First-principles data

Compound & Theory & ΔE vs. anatase [meV atom⁻¹] \\
\hline
rutile (titanium dioxide) & RPA@r2SCAN & 2.54 \\